DFT results

With DD-RSH-CAM, we obtain for zinc(II) oxide (ZnO) (space group P3m1, No. 156) ((0001) plane strained biaxially by +2.4%) a computed bandgap energy of 3.68 eV. Measurements on unstrained ZnO (wurtzite) find a band gap of 3.44 eV (direct, T up to about 10 K).
With GGA-PBEsol, we obtain for PbPt₂SiTi₂ (space group R3m, No. 160) a bulk modulus B of 151 GPa.
Calculations on CaH4O2Br2 (space group C2/m) with SevenNet-0 (machine-learned potential) yield an E_form of -1.48 eV/atom.
Calculations on Ca₂MnN₂ (space group C2/m, No. 12) with LDA (remark: not the ground state) yield an E_form of -1.05 eV/atom.
With TM, we obtain for CsLa₂O₄Rb (space group P-6m2, No. 187) ((0001) plane strained biaxially by +3%) a computed smallest valence-to-conduction band gap at the same k-point of 3.068 eV.
With GGA-PBEsol, we obtain for InNi₃ (space group Pm-3m, No. 221) (+2.4% [001] uniaxial strain, lateral dimensions fixed) (remark: without LO-TO splitting) a highest phonon wavenumber at q = 0 (without LO–TO splitting) of 246 1/cm.
Calculations on Se₃TeZn₄ (space group P-43m, No. 215) with LDA yield a maximum zone-centre vibrational frequency of the computational cell of 215.6 1/cm and a ZnTe–ZnSe mixing energy (F-43m endmembers as reference) of 18.86 meV per atom.
With HSE, we obtain for Al₂GaInN₄ (space group I-4, No. 82) a computed bandgap energy of 3.32 eV.
Calculations on Cd₅Se₄Te (space group I4/m, No. 87) with optB88-vdW yield an E_form of -0.46 eV/atom.
With GGA-PBEsol, we obtain for F₆GaInMn (space group P312, No. 149) ((0001) plane strained biaxially by +3%) a lowest optical phonon frequency at Γ (imaginary shown as negative) of 52.75 1/cm.
Calculations on In3TePS (space group P3m1) with SevenNet-l3i5 (machine-learned potential) yield a bulk modulus B of 54 GPa.
With GGA-PBEsol, we obtain for Al₅AsP₂Sb₂ (space group R3m, No. 160) ((0001) plane strained biaxially by -2%) a lowest optical phonon frequency at Γ (imaginary shown as negative) of 37.33 1/cm.
With r2SCAN+D4, we obtain for Al₄S₅Se (space group Cm, No. 8) (remark: doubtful: it includes the strain energy of another functional's geometry) an E_form of -1.24 eV/atom.
With N12, we obtain for Cs3In2I5 (space group C2/m) an average volume per atom of 51.8 Å^3/atom.
With MACE-MPA-0 (machine-learned potential), we obtain for HfN₃Y₂ (space group I4/mmm, No. 139) a lowest optical phonon frequency at Γ (imaginary shown as negative) of 121.7 1/cm.
With WC, we obtain for GeHf2Te3 (space group P-3m1) an electronic DOS in a window of about ±0.2 eV centered on the Fermi energy of 0.710 states/eV per atom.